DFT results

Within GGA-PBEsol, the (001) facet of monoclinic Au5Zn2 (space group #15) (3.7 Å slab) (remark: doubtful) is found to have a work function of 4.6 eV.